Simulation summary

formula & space group & theory & isotropic aggregate V$_P$ [km s⁻¹] & v$_t$ (polycrystal) [km s⁻¹] & Debye temperature derived from elastic moduli [K] & measured \\
\hline
Pt & P63/mmc & DFT (PBEsol) & 4.174 & 1.740 & 237.3 & Pt (Fm-3m): transverse speed of sound = 1.73 km/s (293 K), Debye temperature = 233 K (approximate value); Pt (phase not stated): longitudinal speed of sound = 3960 m/s (from measured elastic properties) \\
monoclinic Pt$_2$W$_3$Mo$_3$ & C2 & DFT (PBEsol) & 5.175 & 2.596 & 348.4 & - \\